Relaxed structures from a DFT study of interstitial Li at the Ga core of the perfect 60° dislocation in GaAs (F-43m)

They can include metastable forms and reference structures, such as a clean host or a free molecule. Learned potentials proposed many of the starting structures, and made any amorphous part.

The defect in the dipole's cell (As288Ga288Li, charge -1), relaxed in r2SCAN:
577
Lattice="18.9511 -19.7375 -0.8986 22.6495 19.7375 0.508 0 0 16.0337" pbc="T T T"
As 24.776 -0.443 -0.206
As 23.012 -3.713 0.017
Ga 18.334 -2.886 0.003
Ga 25.321 -2.876 0.016
Ga 23.179 -6.176 0.143
As 16.099 -3.761 0.089
As 20.648 -16.861 0.207
Ga 23.027 -16.027 0.206
As 23.19 -13.56 0.237
As 25.607 -10.275 0.232
Ga 20.924 -9.458 0.224
As 20.872 -6.998 0.166
As 27.957 -6.916 0.205
Ga 16.265 -6.203 0.226
As 30.33 -3.424 0.17
Ga 16.106 -16.048 0.258
As 16.268 -13.591 0.324
Ga 25.554 -12.766 0.253
Ga 18.572 -12.749 0.264
As 18.62 -10.293 0.268
Ga 27.953 -9.434 0.271
Ga 30.298 -5.977 0.265
Ga 14.066 -9.491 0.387
As 14.01 -7.068 0.392
Ga 11.648 -3.025 0.418
As 11.143 -0.65 0.388
As 11.783 -10.301 0.513
Ga 32.864 -2.706 0.469
Ga 9.476 -6.375 0.624
As 33.377 -0.262 0.579
Ga 35.836 0.44 0.641
As 7.163 -7.054 0.731
As 9.473 -3.992 0.747
As 40.443 -0.442 0.651
As 36.44 2.857 0.822
Ga 5.176 -2.86 0.877
Ga 1.209 0.439 1.042
Ga 32.16 3.944 0.979
Ga 34.442 7.028 0.956
As 5.721 -0.444 1.071
Ga 8.143 0.327 1.068
As 8.826 2.741 1.14
As 32.13 6.338 1.062
As 29.904 3.143 1.237
Ga 29.815 10.275 1.175
Ga 11.358 3.45 1.269
As 11.316 6.002 1.253
Ga 13.651 6.925 1.331
Ga 27.543 7.105 1.299
As 13.657 9.447 1.275
As 27.514 9.518 1.291
Ga 16.003 10.271 1.348
As 16.067 12.758 1.344
As 18.404 6.146 1.417
As 25.304 6.192 1.382
Ga 20.71 6.977 1.42
As 20.67 9.438 1.384
Ga 22.974 10.276 1.364
As 23.03 12.733 1.383
Ga 18.427 13.554 1.392
Ga 25.332 13.588 1.351
As 18.628 16.017 1.444
As 25.509 16.039 1.421
As 16.251 2.831 1.472
As 23.198 2.86 1.534
Ga 18.554 3.681 1.507
Ga 25.43 3.746 1.453
Ga 21.001 16.859 1.459
As 14.444 -0.549 1.55
Ga 16.672 0.381 1.678
As 21.351 -0.446 1.768
As 28.288 -0.339 1.777
Ga 23.603 0.421 1.764
As 19.518 -3.722 2.03
Ga 21.794 -2.887 1.993
As 26.611 -3.648 2.067
Ga 14.932 -2.936 2.076
Ga 28.964 -2.763 2.117
As 17.192 -16.887 2.249
Ga 19.53 -16.027 2.216
Ga 22.037 -12.737 2.241
As 22.093 -10.27 2.23
Ga 24.424 -9.452 2.226
As 17.419 -7.02 2.23
As 24.391 -6.976 2.164
Ga 19.697 -6.177 2.162
Ga 26.72 -6.13 2.187
As 19.706 -13.568 2.261
Ga 15.177 -12.738 2.345
As 29.119 -10.315 2.294
Ga 17.481 -9.467 2.278
As 31.477 -6.881 2.3
Ga 30.263 0.929 2.256
As 15.197 -10.303 2.376
Ga 12.869 -6.275 2.414
Ga 33.856 -6.114 2.437
As 12.75 -3.861 2.401
Ga 10.638 -9.534 2.542
As 34.019 -3.629 2.468
Ga 36.454 -2.859 2.548
As 10.613 -7.133 2.601
As 36.954 -0.426 2.628
Ga 39.345 0.416 2.648
Ga 32.624 0.727 2.743
Ga 6.076 -6.213 2.761
Ga 8.464 -3.1 2.793
As 6.162 -3.781 2.857
Ga 35.465 3.78 2.857
As 35.537 6.204 2.944
As 2.292 -0.417 3.034
As 33.172 3.088 2.981
As 9.053 -0.732 3.096
Ga 4.664 0.435 3.071
As 5.21 2.863 3.105
Ga 7.656 3.62 3.138
Ga 31.001 7.096 3.099
As 7.762 6.112 3.163
Ga 10.14 6.893 3.236
As 30.964 9.501 3.154
As 12.667 2.702 3.312
Ga 28.744 3.906 3.273
As 28.714 6.313 3.268
Ga 12.488 10.326 3.258
Ga 26.391 10.309 3.313
As 26.425 12.744 3.343
Ga 13.145 0.23 3.431
Ga 14.986 3.634 3.431
As 14.876 6.12 3.36
As 21.88 6.155 3.433
Ga 17.205 6.961 3.405
Ga 24.159 7.003 3.391
As 17.18 9.437 3.361
As 24.111 9.453 3.365
Ga 19.509 10.258 3.385
As 19.576 12.722 3.392
Ga 21.904 13.559 3.394
As 22.107 16.016 3.45
Ga 24.439 16.89 3.437
As 19.763 2.853 3.54
As 26.585 2.907 3.46
Ga 22.038 3.699 3.526
As 17.895 -0.451 3.731
Ga 20.155 0.405 3.732
As 24.825 -0.437 3.798
Ga 27.05 0.493 3.752
As 23.018 -3.711 4.027
Ga 18.335 -2.886 4.012
Ga 25.327 -2.874 4.033
As 16.099 -3.761 4.098
As 20.649 -16.859 4.211
Ga 23.027 -16.026 4.211
As 23.191 -13.559 4.244
As 25.608 -10.274 4.241
Ga 20.926 -9.456 4.233
As 20.874 -6.995 4.174
As 27.961 -6.917 4.216
Ga 16.265 -6.202 4.234
Ga 23.181 -6.174 4.153
As 30.347 -3.431 4.195
Ga 16.12 -16.043 4.273
As 16.273 -13.588 4.335
Ga 25.555 -12.765 4.261
Ga 18.576 -12.746 4.274
As 18.622 -10.29 4.277
Ga 27.955 -9.435 4.28
Ga 30.306 -5.986 4.277
Ga 14.065 -9.491 4.397
As 14.01 -7.068 4.401
Ga 11.646 -3.028 4.426
As 11.14 -0.653 4.397
As 11.782 -10.301 4.524
Ga 32.902 -2.744 4.477
Ga 9.474 -6.379 4.633
As 40.454 -0.441 4.631
As 7.162 -7.062 4.739
As 33.556 -0.33 4.69
Ga 35.955 0.433 4.673
As 9.472 -3.996 4.755
As 36.459 2.863 4.846
Ga 5.175 -2.858 4.885
Ga 1.216 0.441 5.036
Ga 32.134 3.948 5.037
Ga 34.439 7.028 4.975
As 5.718 -0.442 5.08
Ga 8.141 0.327 5.077
As 8.825 2.742 5.148
As 32.127 6.341 5.085
As 29.897 3.1 5.249
Ga 29.814 10.265 5.184
Ga 11.357 3.45 5.277
As 11.315 6.002 5.261
Ga 13.65 6.924 5.339
Ga 27.57 7.051 5.304
As 13.656 9.445 5.284
As 27.523 9.479 5.294
As 16.068 12.752 5.343
As 18.402 6.147 5.425
As 25.315 6.178 5.389
Ga 20.708 6.978 5.428
As 20.667 9.439 5.392
Ga 16.003 10.267 5.352
Ga 22.971 10.278 5.373
As 23.028 12.735 5.392
Ga 18.428 13.552 5.395
Ga 25.329 13.595 5.356
As 18.634 16.015 5.44
As 25.507 16.045 5.428
As 16.249 2.831 5.48
As 23.217 2.855 5.543
Ga 18.551 3.682 5.515
Ga 25.458 3.731 5.475
Ga 21.007 16.861 5.46
As 14.442 -0.55 5.557
Ga 16.669 0.381 5.684
As 21.37 -0.443 5.772
As 28.285 -0.362 5.808
Ga 23.633 0.414 5.77
As 19.52 -3.721 6.037
Ga 21.796 -2.885 6.002
As 26.61 -3.657 6.08
Ga 14.931 -2.936 6.083
Ga 28.962 -2.771 6.136
Ga 30.309 0.861 6.09
Ga 19.542 -16.024 6.226
Ga 22.041 -12.736 6.249
As 22.094 -10.27 6.239
Ga 24.424 -9.453 6.235
As 17.419 -7.02 6.238
As 24.39 -6.978 6.173
Ga 19.697 -6.176 6.17
Ga 26.719 -6.135 6.199
As 17.212 -16.884 6.26
As 19.712 -13.566 6.27
As 29.118 -10.317 6.304
Ga 17.48 -9.467 6.286
As 31.478 -6.887 6.315
Ga 15.175 -12.74 6.356
As 15.197 -10.305 6.386
Ga 12.868 -6.275 6.423
Ga 33.863 -6.138 6.442
As 12.749 -3.862 6.41
As 34.042 -3.665 6.475
Ga 10.635 -9.535 6.553
As 10.612 -7.134 6.61
Ga 36.479 -2.874 6.555
As 37.062 -0.452 6.633
Ga 39.413 0.415 6.651
Ga 32.63 0.703 6.743
Ga 6.074 -6.212 6.766
Ga 8.463 -3.099 6.801
As 6.161 -3.779 6.864
Ga 35.449 3.774 6.877
As 2.282 -0.413 7.042
As 33.159 3.071 7.016
As 35.535 6.199 6.958
As 9.052 -0.731 7.104
Ga 4.657 0.435 7.08
As 5.208 2.863 7.113
Ga 7.655 3.619 7.146
Ga 30.992 7.094 7.121
As 7.761 6.112 7.171
Ga 10.139 6.892 7.244
As 30.962 9.5 7.166
As 12.666 2.703 7.321
Ga 28.806 3.843 7.347
As 28.724 6.268 7.29
Ga 12.488 10.322 7.268
Ga 26.389 10.311 7.3
As 26.423 12.746 7.341
Ga 13.145 0.231 7.439
Ga 14.986 3.635 7.439
As 14.876 6.122 7.369
As 21.88 6.155 7.436
Ga 17.205 6.963 7.413
Ga 24.161 6.999 7.394
As 17.179 9.439 7.37
As 24.111 9.451 7.368
Ga 19.508 10.26 7.393
As 19.573 12.725 7.4
Ga 21.901 13.563 7.402
Ga 24.437 16.893 7.446
As 19.764 2.853 7.543
As 26.611 2.895 7.481
Ga 22.041 3.697 7.527
As 22.104 16.021 7.459
As 17.893 -0.451 7.732
Ga 20.153 0.405 7.729
As 24.844 -0.433 7.814
Ga 27.085 0.477 7.797
As 23.017 -3.711 8.034
Ga 18.333 -2.886 8.019
Ga 25.325 -2.872 8.044
As 16.098 -3.762 8.105
As 20.653 -16.86 8.223
Ga 23.029 -16.027 8.222
As 25.609 -10.275 8.25
Ga 20.926 -9.457 8.241
As 20.873 -6.996 8.182
As 27.961 -6.916 8.227
Ga 16.264 -6.203 8.242
Ga 23.18 -6.174 8.161
As 30.352 -3.427 8.208
Ga 16.124 -16.043 8.28
As 16.278 -13.588 8.343
As 23.192 -13.56 8.253
Ga 25.555 -12.765 8.27
Ga 18.579 -12.746 8.282
As 18.623 -10.29 8.285
Ga 27.955 -9.434 8.29
Ga 30.306 -5.977 8.289
Ga 14.062 -9.494 8.406
As 14.009 -7.07 8.409
Ga 11.646 -3.025 8.434
As 11.139 -0.65 8.405
As 11.779 -10.307 8.533
Ga 32.924 -2.765 8.471
Ga 9.474 -6.375 8.64
As 33.683 -0.389 8.601
Ga 36.032 0.421 8.644
As 7.161 -7.053 8.746
As 40.461 -0.441 8.661
As 9.472 -3.992 8.763
Ga 5.172 -2.858 8.893
As 36.47 2.86 8.851
Ga 34.428 7.02 8.987
As 5.713 -0.441 9.089
Ga 8.137 0.327 9.085
Ga 1.219 0.441 9.056
Ga 32.091 3.921 9.074
As 32.119 6.322 9.098
As 8.823 2.742 9.157
Ga 29.811 10.276 9.189
Ga 11.357 3.45 9.286
As 11.314 6.002 9.271
Ga 13.65 6.925 9.349
Ga 27.553 7.087 9.281
As 13.656 9.447 9.295
As 27.515 9.505 9.285
As 29.892 3.009 9.359
As 18.404 6.149 9.433
As 25.312 6.176 9.391
Ga 20.711 6.978 9.434
As 20.668 9.44 9.399
Ga 16.004 10.267 9.365
Ga 22.973 10.279 9.377
As 23.027 12.737 9.398
As 16.067 12.751 9.36
Ga 18.427 13.55 9.407
Ga 25.33 13.591 9.361
As 25.505 16.043 9.436
As 16.251 2.832 9.487
As 23.212 2.857 9.545
Ga 18.554 3.683 9.52
Ga 25.458 3.725 9.477
As 18.637 16.012 9.46
Ga 21.009 16.862 9.474
As 14.445 -0.548 9.565
Ga 16.673 0.382 9.69
As 21.352 -0.447 9.77
As 28.306 -0.355 9.847
Ga 23.607 0.414 9.759
As 19.516 -3.723 10.045
Ga 21.792 -2.887 10.007
As 26.602 -3.663 10.088
Ga 14.933 -2.934 10.091
Ga 28.946 -2.75 10.137
Ga 19.539 -16.027 10.236
As 22.091 -10.274 10.247
Ga 24.421 -9.456 10.244
As 17.418 -7.021 10.246
As 24.386 -6.983 10.181
Ga 19.695 -6.178 10.178
Ga 26.711 -6.135 10.207
As 17.208 -16.887 10.27
As 19.71 -13.569 10.279
Ga 22.039 -12.738 10.258
As 29.119 -10.315 10.314
Ga 17.479 -9.468 10.294
As 31.475 -6.878 10.327
Ga 15.176 -12.742 10.362
As 15.197 -10.306 10.393
Ga 12.87 -6.271 10.431
As 12.751 -3.858 10.418
Ga 30.339 0.777 10.439
Ga 33.859 -6.129 10.459
As 34.036 -3.654 10.498
Ga 10.637 -9.527 10.559
As 10.614 -7.128 10.617
Ga 36.47 -2.868 10.567
Ga 32.705 0.62 10.577
As 37.033 -0.446 10.667
Ga 39.391 0.412 10.675
Ga 6.074 -6.21 10.774
Ga 8.463 -3.098 10.809
As 6.161 -3.778 10.872
Ga 35.441 3.767 10.882
As 33.17 3.021 11.009
As 35.539 6.194 10.962
As 9.052 -0.73 11.112
As 2.281 -0.415 11.061
Ga 4.656 0.434 11.093
As 5.208 2.863 11.124
Ga 30.98 7.113 11.115
Ga 7.655 3.619 11.156
As 7.761 6.112 11.181
As 30.964 9.516 11.17
As 12.668 2.703 11.329
Ga 28.758 3.969 11.282
As 28.686 6.365 11.282
Ga 10.139 6.893 11.254
Ga 12.487 10.329 11.278
Ga 26.39 10.311 11.308
As 26.424 12.746 11.35
Ga 13.147 0.232 11.447
Ga 14.987 3.635 11.447
As 14.877 6.122 11.377
As 21.882 6.156 11.443
Ga 17.206 6.964 11.422
Ga 24.162 7.003 11.394
As 17.18 9.44 11.381
As 24.111 9.454 11.375
Ga 19.509 10.261 11.402
As 19.573 12.726 11.413
Ga 21.902 13.562 11.412
As 26.611 2.898 11.478
Ga 22.039 3.698 11.53
As 22.102 16.021 11.473
Ga 24.436 16.89 11.456
As 19.763 2.854 11.551
As 17.894 -0.451 11.742
Ga 20.154 0.406 11.737
As 24.774 -0.439 11.809
Ga 27.005 0.448 11.758
As 23.008 -3.718 12.041
Ga 18.334 -2.886 12.027
Ga 25.311 -2.87 12.043
As 16.099 -3.76 12.114
As 20.649 -16.862 12.234
Ga 23.027 -16.028 12.232
Ga 20.923 -9.459 12.249
As 20.869 -7 12.191
As 27.961 -6.913 12.234
Ga 23.175 -6.178 12.169
As 30.348 -3.406 12.208
Ga 16.119 -16.047 12.288
As 23.191 -13.561 12.262
Ga 25.554 -12.765 12.279
Ga 18.576 -12.749 12.291
As 18.62 -10.293 12.293
As 25.608 -10.274 12.258
Ga 27.954 -9.431 12.298
Ga 16.266 -6.201 12.251
Ga 30.301 -5.96 12.299
As 16.275 -13.592 12.351
Ga 14.066 -9.49 12.412
As 14.011 -7.066 12.417
Ga 11.647 -3.024 12.443
As 11.141 -0.649 12.412
As 11.783 -10.297 12.538
Ga 32.919 -2.714 12.486
Ga 9.475 -6.374 12.649
As 33.589 -0.323 12.647
As 40.441 -0.44 12.685
Ga 35.956 0.417 12.675
As 7.162 -7.051 12.755
As 9.473 -3.991 12.771
Ga 5.174 -2.859 12.903
As 36.468 2.85 12.854
Ga 30.296 0.808 12.989
Ga 32.11 3.951 13.04
Ga 34.436 7.032 12.984
As 5.717 -0.442 13.099
Ga 8.14 0.328 13.094
Ga 1.207 0.438 13.073
As 32.124 6.346 13.085
As 8.825 2.742 13.165
Ga 29.813 10.279 13.197
As 29.834 3.211 13.3
Ga 11.358 3.45 13.294
As 11.315 6.003 13.279
Ga 27.542 7.106 13.301
As 13.657 9.447 13.303
As 27.512 9.52 13.308
Ga 25.446 3.736 13.449
As 18.405 6.148 13.442
As 25.306 6.186 13.4
Ga 13.651 6.926 13.357
Ga 20.711 6.978 13.441
As 20.67 9.44 13.408
Ga 16.003 10.272 13.376
Ga 22.974 10.278 13.386
As 23.029 12.735 13.408
As 16.065 12.758 13.375
Ga 18.426 13.555 13.419
Ga 25.331 13.59 13.371
As 25.507 16.041 13.445
As 16.251 2.832 13.496
Ga 18.554 3.682 13.529
As 18.626 16.018 13.476
Ga 21 16.862 13.487
As 14.445 -0.548 13.573
As 23.206 2.862 13.556
Ga 16.673 0.382 13.7
As 21.343 -0.448 13.789
As 28.252 -0.309 13.825
Ga 23.593 0.419 13.768
Ga 21.791 -2.888 14.015
As 19.515 -3.724 14.055
As 26.604 -3.647 14.087
Ga 14.933 -2.934 14.1
Ga 28.939 -2.711 14.126
Ga 19.534 -16.028 14.246
As 24.388 -6.978 14.188
Ga 19.694 -6.179 14.187
Ga 26.714 -6.126 14.211
As 17.201 -16.889 14.28
As 19.708 -13.569 14.287
Ga 22.038 -12.738 14.267
As 22.092 -10.272 14.255
As 29.119 -10.315 14.321
Ga 17.477 -9.471 14.302
Ga 24.422 -9.453 14.251
As 17.417 -7.023 14.255
As 31.476 -6.879 14.329
Ga 15.167 -12.748 14.367
As 15.193 -10.31 14.4
Ga 12.871 -6.271 14.439
As 12.751 -3.858 14.426
Ga 33.855 -6.113 14.472
As 34.014 -3.632 14.516
Ga 32.323 0.679 14.546
Ga 10.64 -9.526 14.566
As 10.615 -7.127 14.626
Ga 36.449 -2.863 14.583
As 36.976 -0.435 14.696
Ga 39.354 0.413 14.698
Ga 6.076 -6.21 14.785
Ga 8.465 -3.098 14.818
As 6.163 -3.779 14.881
Ga 35.421 3.754 14.867
As 33.139 2.999 14.979
As 35.526 6.185 14.962
As 9.055 -0.731 15.12
As 2.283 -0.418 15.069
Ga 4.658 0.434 15.101
As 5.208 2.862 15.132
Ga 31 7.112 15.119
Ga 7.655 3.619 15.164
As 7.761 6.112 15.189
As 30.966 9.515 15.178
As 12.668 2.703 15.338
Ga 28.719 4.001 15.299
As 28.695 6.386 15.309
Ga 10.14 6.893 15.262
Ga 12.487 10.328 15.284
Ga 26.387 10.317 15.328
Li 29.693 1.284 15.431
As 14.878 6.121 15.385
Ga 17.207 6.963 15.431
Ga 24.157 7.004 15.406
As 17.181 9.44 15.389
As 24.111 9.454 15.386
Ga 19.51 10.26 15.411
As 19.575 12.725 15.421
As 26.424 12.75 15.364
Ga 21.903 13.56 15.421
Ga 13.148 0.231 15.456
As 26.578 2.934 15.491
Ga 14.988 3.634 15.456
Ga 22.034 3.701 15.54
As 21.878 6.157 15.455
As 22.104 16.018 15.48
Ga 24.437 16.887 15.465
As 19.761 2.853 15.561
Ga 26.972 0.496 15.748
As 17.891 -0.452 15.755
Ga 20.149 0.406 15.753
